Computed values

Formula  Space group  Theory  Result
Ag6Ga5Al  C2/m  DFT (r2SCAN)  number of 4d electrons per silver atom in filled states 9.8; occupied Ag 4d band center relative to the Fermi level -5.40 eV; number of 4s electrons per gallium atom in filled states 1.3; occupied Ga 4s band center relative to the Fermi level -6.04 eV; number of 4p electrons per gallium atom in filled states 2.2; occupied Ga 4p band center relative to the Fermi level -3.92 eV
Pt3Bi2Te2  C2/m  DFT (r2SCAN)  reflectance (λ = 450 nm) 57 %; reflectance (λ = 550 nm) 60 %; reflectance (λ = 633 nm) 63 %; reflectance (λ = 650 nm) 64 %
HfTaMo6  Amm2  DFT (r2SCAN)  zz component of the Hf electric-field-gradient tensor in its principal axis system -4.44 ×10²¹ V/m²; electric field gradient asymmetry η at the hafnium nucleus 0.02; Hf quadrupolar coupling magnitude 362 MHz; highest-frequency Hf NQR line 77.5 MHz; zz component of the Ta electric-field-gradient tensor in its principal axis system 1.72 ×10²¹ V/m²; electric field gradient asymmetry η at the tantalum nucleus 0.92
Ba3LaIn4  P4/mmm  DFT (r2SCAN)  nearest-neighbour La–In distance 3.42 angstrom; nearest-neighbour Ba–In distance 3.66 angstrom
Na2LiIBr6  P1  r²SCAN with spin–orbit coupling  valence-band spin splitting 17 meV; spin-splitting parameter α of the valence band 0.20 eV Å; conduction-electron spin splitting 19 meV
Rh4Ir4Pt  I4/mmm  DFT (r2SCAN)  plasma energy 7.42 eV; √⟨v_F²⟩ 5.17 ×10⁵ m/s; ρ_0λ product 4.96 ×10⁻¹⁶ Ω m²; smallest principal plasma frequency 7.34 eV; maximum Drude plasma frequency 7.58 eV; best-axis ρλ 4.68 ×10⁻¹⁶ Ω m²
K3InC12O12F18  P-3  DFT (r2SCAN)  formation energy relative to the convex hull 160 meV atom⁻¹; atomization energy per atom 4.86 eV atom⁻¹; crystal density 2.32 g/cm3
La8CoPdPt2  P2/m  DFT (r2SCAN)  worst-axis ρ_0λ 46.7 ×10⁻¹⁶ Ω m²; spin polarisation of the current -13 %
W2MnRh9  P4/mmm  DFT (r2SCAN)  Fermi-level DOS including spin-orbit effects 0.56 per eV per atom; cohesive energy including spin-orbit coupling 5.75 eV atom⁻¹
SrRh4As12  Im-3  DFT (r2SCAN)  C_abs/V of a small sphere in water (400–700 nm) 5.9 μm²/μm³; C_abs/V of a small sphere in water (700–1350 nm) 4.6 μm²/μm³
Fe2Ni9Sb  P4/mmm  DFT (r2SCAN)  nearest-neighbour Fe–Ni distance 2.47 angstrom; minimum Ni–Ni interatomic distance 2.47 angstrom; nearest-neighbour Ni–Sb distance 2.54 angstrom
orthorhombic La4Ni3O10  Cmce  r²SCAN+U  spontaneous magnetization 0.22 T; spin polarization at the Fermi level 100 %